DFT results

formula, space group, case, theory, remark, result, experiment
CrV2WN4, P-6m2, "neutral W-on-Cr antisite, 32-atom cell", LDA, -, DOS within ~0.4 eV of EF 0.483 states/eV per atom, -
PdNiF6, "R-3, no. 148", "(10-10) face, 5.7 Å thin film", PBEsol, -, specific surface energy 0.89 J/m^2, -
SrAgGe3, "I4mm, no. 107", -, PBEsol, -, DOS within ~0.2 eV of EF 0.260 states/eV per atom, -
LiUN2, I41/amd, "(001) surface, 16.5 Å film", HSE06, doubtful, conduction band minimum below the vacuum level 1.45 eV, -
Ba3BiO, "Pm-3m, no. 221", "germanium incorporated on the bismuth sublattice, 1-in-8 replacement", PET-OMAD-S (machine-learned potential), -, ΔE_sub 1.07 eV, -
Ni5Ag3, "Cmmm, no. 65", -, PBEsol+DMFT, -, max. long-lived d moment (PM state) 0.426 μ_B; maximum short-time (τ = 0) d-shell moment 1.020 μ_B; quasiparticle mass renormalisation 2.895, -
Au5Ag6Sn, "Immm, no. 71", -, HSE06, -, DOS within ~0.4 eV of EF 0.243 states/eV per atom, -
sphalerite zinc telluride, -, "(110) face, 17.1 Å thin film", r2SCAN, -, conduction band minimum below the vacuum level 3.35 eV, "ZnTe (cubic, F-43m): electron affinity = 3.5 eV"
CdHg2Se2Te, "Cmc2_1, no. 36", "(110) face, 6.6 Å thin film", sX-LDA, -, conduction band minimum below the vacuum level 4.30 eV, -
α-boron, -, "iron on a lattice site (6-fold site), 1-in-48 replacement", r2SCAN, doubtful: the cell isn't fully relaxed, net μ_spin per cell 1 μ_B; maximum spin magnetic moment on a single atom 0.718 μ_B, -
Ni5Ge, "Cmmm, no. 65", "(010) face, 15.5 Å thin film", HSE06, "doubtful: the cells may be in different spin or electronic states, so their differences needn't come from the stated change", DOS within ~0.2 eV of EF 0.300 states/eV per atom; spin polarization near the Fermi level -13.82 %; maximum spin magnetic moment on a single atom 0.884 μ_B, -
Ga3Al5P7As, "R3m, no. 160", -, r2SCAN, -, length of lattice vector a 3.885 angstrom; c lattice constant 76.14 angstrom, -